Simulation summary

According to hybrid DFT (HSE06), hexagonal Mg4Rh2SnGe (space group No. 187) has a computed bandgap of 0.00 eV.
At the r²SCAN+D3(BJ) level, Hf4ZrSe8Te2 (space group Cm) shows a lattice constant a of 23.55 Å, a unit-cell edge length b of 3.800 Å, a c-axis lattice parameter of 9.129 Å, a volumetric mass density of 7.064 g cm⁻³, a mean nearest-neighbor separation of 2.689 Å and a lattice parameter β (conventional cell) of 103.1 °.
At the hybrid DFT (HSE06) level, monoclinic Ti2TaCrN3 (space group No. 12) shows a density of states within about 0.4 eV of the Fermi energy of 0.296 states/eV per atom, a spin polarization near the Fermi level of -5.53 % and a largest on-site spin moment of 2.761 μ_B.
According to DFT (r2SCAN), the neutral Pd_Hf defect in trigonal HfPdNiAl (space group No. 164) (32-atom cell) has a density of states within about 0.4 eV of the Fermi energy of 0.511 states/eV per atom.